DFT results

transition-state theory on rev-vdW-DF2//r²SCAN+rVV10 run on pristine Ru(0001), HfCl4 adsorbed on a full inhibitor layer of HCOOH (bound by HCOOH → CHO2* + ½ H2; 7.6 per nm²), less one molecule per cell,, 1.57 nm² cell (remark: not checked against measurements; the inhibitors move aside, over an unknown barrier; with estimated vibrations) finished: Arrhenius E_a for molecular desorption at 250 °C = 1.51 eV, common logarithm of k_des in s⁻¹ for the molecularly adsorbed species leaving intact at 150 °C = -1.0, common logarithm of k_des in s⁻¹ for the molecularly adsorbed species leaving intact at 250 °C = 2.4, common logarithm of k_des in s⁻¹ for the molecularly adsorbed species leaving intact at 350 °C = 4.8
rev-vdW-DF2 run on Si(CH3)2(OC(CH3)(CHC(CH3)(O))) adsorbate on the (111) surface of nickel finished: net QTAIM charge on the adsorbate = -0.31 e, adsorption-induced work function change at a coverage of one adsorbate per 1.32 nm² = -0.81 eV, harmonic ν_max of the adsorbate = 3079 1/cm
DD-RSH-CAM run on zinc-blende GaP [F-43m], Ge on P's site (remark: this method missed its lab check) finished: (0/1+) level relative to the valence band maximum = 0.20 eV, (0/1+) level's depth below the conduction band minimum = 2.11 eV, (1-/0) level relative to the valence band maximum = 0.51 eV, (1-/0) level's depth below the conduction band minimum = 1.80 eV [experimental value: GaP (F-43m): defect level below the conduction band = 0.204 eV (for Ge, donor), defect level below the conduction band = 0.2015 eV (for Ge, donor), defect level above the valence band = 257 meV (for Ge, acceptor), defect level above the valence band = 0.265 eV (for Ge, acceptor)]
transition-state theory with Eckart tunneling on ωB97M-V//ωB97X-D3(BJ) run on the gas-phase addition Nb((CH3)3CN)(N(CH3)2)3 + HCl → Nb((CH3)3CNH)(N(CH3)2)3Cl (remark: not checked against measurements; overstated, as the saddle lies below the reactants; may be far slower at low pressure) finished: common logarithm of the limiting high-pressure reaction probability per collision at 100 °C = -0.1, common logarithm of the limiting high-pressure reaction probability per collision at 200 °C = -0.7, common logarithm of the limiting high-pressure reaction probability per collision at 300 °C = -1.2, common logarithm of the limiting high-pressure reaction probability per collision at 400 °C = -1.6
r²SCAN-D4/SMD//B3LYP-D4 run on the aqueous cleavage of the Zr-O bond of Zr(OH)3-OZr(OH)3 (a cluster model of ZrO2) by HF2⁻, 3 further explicit waters, etchant at 1 mol/L, a path on which the metal first binds the new group (remark: this method missed its lab check; includes the metal's uptake of water; the metal may hold too few waters; forms with a further bridge, which can be much lower, were left out) finished: reactant-complex free energy at 25 °C, referenced to the free reactants = -37.1 kJ/mol, Gibbs free energy of the first transition state (Zr-F bond formation) relative to the separated reactants at 25 °C = -23.1 kJ/mol, free energy of intermediate 1 (bond not yet cleaved, new ligand other than water bound to the metal) at 25 °C with respect to the separated reactants = -96.2 kJ/mol, Gibbs free energy change ΔG on going from the separated reactants to the second TS (Zr–F bond formation) at 25 °C = -56.9 kJ/mol, ΔG(separated reactants → Int2) at 25 °C, with the bond still intact and a new ligand other than water on the metal = -123.6 kJ/mol, ΔG‡ of TS3 (step with 2 H transfers) with respect to the separated reactants at 25 °C = -93.8 kJ/mol
ωB97M-V//ωB97X-D3(BJ) run on loss of a neutral H atom from gaseous RuH⁻ to give Ru⁻ (remark: not checked against measurements; spin-contaminated; an atom's spin-orbit lowering may be too small) finished: dissociation energy D_0 = 2.45 eV
r²SCAN+rVV10//rev-vdW-DF2 run on CH3CHCH2* → CH3CHCH* + H* on Al/Rh-terminated RhAl(110) (remark: the same calculation in rev-vdW-DF2 missed its lab check) finished: intrinsic activation energy of the surface step, from the adsorbed reactant = 0.59 eV, transition-state energy relative to the gas-phase reactant = -0.60 eV
RPBE on rescaled r²SCAN geometries run on iridium [#225], free-standing [110] nanowire (d = 1.24 nm), 23 atoms per repeat, 300 K, current along the wire (remark: not checked against measurements; functionals differ widely on its moments; its moments gain little, and may vanish with more k-points) finished: Sharvin conductance = 26.7 G₀, area-normalized ballistic conductance = 1.68 ×10¹⁵ S/m², Sharvin conductance per unit area relative to the bulk value = 0.844, conductivity normalised by its bulk value at the same constant τ = 0.511
DFT-r2SCAN run on amorphous InGaZnO_x (In/Ga/Zn molar ratio 10/1/1), O atom (bonded to 2 In and 1 Zn; 3.82 Å from the defect) at an O vacancy holding one H (charge +1; as H on metal; the missing O was bonded to 4 In; nearest metals In at 2.0 Å, In at 2.3 Å, In at 2.6 Å, In at 2.7 Å and Ga at 3.4 Å) (remark: not checked against measurements; a learned potential made the glass; without the cell's charged background, about 0.2 eV higher per unit of positive charge; with the core hole its sign may differ) finished: initial-state O 1s core-level shift (CLS) from the mean O binding energy in the defect-free film = -0.61 eV, defect-induced initial-state shift in the O 1s binding energy of the same atom = -0.08 eV
HSE06 ΔSCF on r²SCAN+rVV10 geometries run on bare monoclinic ZrO2(-111), C atom (in C5HF6O2; bonded to O and 2 C; one of 2 alike) of reacted hexafluoroacetylacetone (enol) (split into C5HF6O2 (on Zr) and H (on O)), coverage 0.75 per nm² (remark: its lab check passed, but had no case like this; other products may be lower; less sure, as electrons probably drifted into a level that the hole pulls down) finished: E_B(C 1s) (adsorbate-free surface E_vac = 0, calibrated to one experimental line) = 293.27 eV
HSE06 on r²SCAN geometries run on amorphous In2O3, In atom (bonded to 5 O at 2.07 to 2.32 Å) (the higher in coupling of 2 such), defect-free, quenched sample 2 (remark: such values missed their lab check, which had only other elements; a learned potential made the glass; the sign means little, as η is near 1) finished: nuclear quadrupole interaction constant C_Q(¹¹⁵In) = 211 MHz
CCSD(T)//ωB97X-D3(BJ) run on the gas-phase dissociative electron attachment e⁻ + Bi(NH2)2 → Bi(NH2) + NH2⁻ (remark: not checked against measurements) finished: minimum energy thermochemically required for the reaction at 0 K = 1.20 eV
ωB97M-V//ωB97X-D3(BJ) run on gaseous TiF4(CO), name: carbonyltetrafluorotitanium finished: Ti 3d character of the added electron's orbital in the geometry-optimised anion = 74 %, F 2p character of the added electron's orbital in the geometry-optimised anion = 14 %, portion of the geometry-optimised anion's extra-electron orbital falling outside the shells occupied in the free atoms = 10 %, rms radius of the added electron's orbital at the anion equilibrium geometry = 1.1 Å
DFT-r2SCAN run on Ti replacing W at the (114)[1-10] STGB in C11b WSi2, substituting on the most compressed W site, one solute atom per 0.82 nm² (remark: not checked against measurements) finished: segregation energy from substitutional solution in the WSi2 bulk (negative when the solute is bound) = -0.15 eV
r²SCAN+rVV10 run on amorphous HfO2 with 6.7 OH per nm², reaction O-H* + HfCp2Me2 → O-Hf(C5H5)Me2* + CpH (HfCp2Me2 = bis(cyclopentadienyl)dimethylhafnium) at a full inhibitor layer of butanethiol (bound by BuSH + OH* → C4H9S* + H2O; 3.3 per nm²), 1.19 nm² cell (remark: a surface atom is drawn up, over an unknown barrier; an unconfirmed saddle; one patch of a glass that a learned potential made) finished: Bader atomic charge of the O atom taking part in the reaction, at the transition state = -1.28 e, Bader atomic charge of the H atom taking part in the reaction, at the transition state = 0.41 e, Bader atomic charge of the Hf atom taking part in the reaction, at the transition state = 2.28 e, Bader atomic charge of the C atom taking part in the reaction, at the transition state = -0.21 e
DFT-PBEsol run on NiCuSb2 [P-3m1] (remark: not checked against measurements) finished: λ = 0.300, transport electron-phonon coupling constant λ_tr along a = 0.305, transport electron-phonon coupling constant λ_tr along c = 0.314, ω_log = 12.7 meV